DFT results

| formula | symmetry | system | lab value | functional | result |
|---|---|---|---|---|---|
| orthorhombic Mg$_{2}$S$_{2}$SeZn | Cmc2$_{1}$, No. 36 | - | - | Boltzmann equation in r2SCAN | proportion of κ$_{L}$ due to wave-like phonon tunnelling at room temperature (Boltzmann equation, r2SCAN) 1.31 %; ratio of maximum to minimum directional lattice thermal conductivity at room temperature from the Boltzmann transport equation with the r2SCAN functional 1.24; lattice thermal conductivity along the least conductive direction at room temperature (BTE, r2SCAN) 10.46 W/m·K; mean relative phonon linewidth at room temperature (BTE, r2SCAN) 0.98 %; Tr(κ$_{L}$)/3 (r2SCAN, T = 300 K) 11.5 W/m·K |
| trigonal C$_{3}$Nb$_{2}$Zr(10$\bar{1}$2) surface | P$\bar{3}$m1, No. 164 | - | - | r2SCAN | surface energy 1.60 J/m² |
| orthorhombic HgIn$_{4}$Na(010) surface | Cmmm, No. 65 | - | - | r2SCAN | workfunction 2.88 eV |
| monoclinic CoSi$_{2}$Y$_{2}$ | C2/m, No. 12 | - | - | PBEsol | magnetic moment 0.00 μ_B/atom |
| tetragonal AgCuGeHgSe$_{4}$ | I$\bar{4}$, No. 82 | - | - | HSE06 | calculated smallest direct band-gap energy E$_{g}$,dir 0.65 eV; calculated fundamental gap including spin–orbit effects 0.58 eV |
| monoclinic thorium titanate | C2/c, No. 15 | - | - | r2SCAN | bulk modulus B 175 GPa |
| trigonal K$_{3}$O$_{6}$Te$_{2}$Tl | P$\bar{3}$, No. 147 | - | - | r2SCAN | average volume per atom 20.5 A^3/atom |
| NaFeO2 | P63/mmc | - | Na2Fe2O4 (phase not stated): formation enthalpy -1330.5 kJ/mol (298 K) | r2SCAN+U | formation energy per atom -1.78 eV/atom |
| Ag2MgGeTe4 | I-42m | - | - | r2SCAN+rVV10 | magnetic moment 0.00 μ_B/atom |
| orthorhombic CdNi$_{2}$Sc$_{6}$ | Immm, No. 71 | wavelength: 267, thickness: 10 | - | r2SCAN | lowest principal plasma energy 1.26 eV; ratio of the second-largest to the largest principal plasma energy 1; reflectivity at 267 nm 42 %; plasmonic quality factor −ε$_{1}$/ε$_{2}$ at 267 nm 0.376; CIELAB L* 76; a* (redness/greenness) 3 |
| tetragonal AlGeTh$_{4}$ | I422, No. 97 | - | - | r2SCAN+rVV10, from the optical spectrum | intraband plasma energy ħω_p 4.10 eV |
| hexagonal CTeY$_{2}$ | P6$_{3}$/mmc, No. 194 | - | - | r2SCAN | average volume per atom 22.4 A^3/atom |
| Nb3O | R-3c | (11-23) surface | - | r2SCAN | workfunction 4.13 eV |
| Mg2CoGa3 | Cmcm | - | - | r2SCAN | formation energy per atom -0.18 eV/atom |
| tetragonal Be$_{2}$Mo$_{2}$Ta(310) surface | P4/mbm, No. 127 | - | - | r2SCAN | surface energy 3.32 J/m² |
| Ag2MgGeO4 | Pc | - | - | HSE06 | calculated smallest direct band-gap energy E$_{g}$,dir 2.30 eV |